## FeB-type ZrGe
HSE03 results
density of electronic states g(E) within roughly 0.4 eV on either side of the Fermi level: 0.257 states/eV per atom

## Co4Ir2Ni3 (C2/m)
LDA results
density of electronic states g(E) within roughly 0.4 eV on either side of the Fermi level: 1.667 states/eV per atom
spin polarization ratio near the Fermi energy: -6.45 %
largest local spin magnetic moment μ_spin: 0.470 μB

## tetragonal Co5NiAl2 (I4/mmm)
r²SCAN results
density of electronic states g(E) within roughly 0.4 eV on either side of the Fermi level: 0.636 states/eV per atom
spin polarization ratio near the Fermi energy: -56.54 %
max. Γ phonon freq. (computed cell): 376.5 cm^-1
largest local spin magnetic moment μ_spin: 1.620 μB

## monoclinic MnMoS4 (P2/m)
r2SCAN+rVV10 results
density of electronic states g(E) within roughly 0.4 eV on either side of the Fermi level: 0.411 states/eV per atom
spin polarization ratio near the Fermi energy: 41.75 %
max. Γ phonon freq. (computed cell): 362.1 cm^-1
largest local spin magnetic moment μ_spin: 3.332 μB

## tetragonal ordered CdCuAs0.75P0.25 (I4mm)
GGA-PBEsol results
density of electronic states g(E) within roughly 0.4 eV on either side of the Fermi level: 0.271 states/eV per atom

## tetragonal VZnSe2 (P-4m2), constrained to the VMnSe2 lattice
MS-B86bl results
density of electronic states g(E) within roughly 0.4 eV on either side of the Fermi level: 0.423 states/eV per atom
largest local spin magnetic moment μ_spin: 2.245 μB

## HfZrCr4 (F-43m)
GGA-PBEsol results
density of electronic states g(E) within roughly 0.4 eV on either side of the Fermi level: 0.777 states/eV per atom

## tetragonal CuAl4Si (I4_1/amd)
BLYP results
density of electronic states g(E) within roughly 0.4 eV on either side of the Fermi level: 0.299 states/eV per atom

## tetragonal Zr4PtNi (P4/mmm)
r2SCAN+rVV10 results
density of electronic states g(E) within roughly 0.4 eV on either side of the Fermi level: 0.704 states/eV per atom

## tetragonal HfTaMn2 (P4/mmm)
GGA-PBEsol results
remark: doubtful: it relaxed to a cell whose proportions differ from the given one's by over 8%
density of electronic states g(E) within roughly 0.4 eV on either side of the Fermi level: 0.855 states/eV per atom
spin polarization ratio near the Fermi energy: -14.96 %
largest local spin magnetic moment μ_spin: 0.245 μB

## trigonal Nb5WC3N3 (P3m1)
HSE results
density of electronic states g(E) within roughly 0.4 eV on either side of the Fermi level: 0.271 states/eV per atom

## trigonal HfTi2Pt9 (P-3m1)
GGA-PBEsol results
density of electronic states g(E) within roughly 0.4 eV on either side of the Fermi level: 0.596 states/eV per atom
modulus of rigidity (Hill average): 122.2 GPa
Young's modulus E in the Hill approximation: 317.5 GPa
max. Γ phonon freq. (computed cell): 225.5 cm^-1
mixing enthalpy with respect to Pm-3m TiPt3 and Pm-3m HfPt3: 8.295 meV/atom
isotropic Poisson ratio (VRH): 0.299